rutile TiO$_{2}$ with 1 Ti replaced by C in a supercell of 16 formula units, stress-free, space group Cm, the ideal rutile cell's axes a ≤ b; DFT (LDA) (remark: the same calculation in r2SCAN+rVV10 missed its lab check; the cell is polar, so this may be a frozen ferroelectric's response; undoped rutile TiO2 comes out much too soft); soft-mode frequency (E ∥ a): 81 1/cm; soft-mode frequency along the b axis: 86 1/cm; frequency of the c-polarised soft phonon: 80 1/cm; relative weight of the soft mode in the phonon part of the permittivity (E ∥ a): 0.40; fractional soft-mode contribution to ε$_{ion}$ along b: 0.24; proportion of the ionic dielectric response along c arising from the soft phonon: 0.39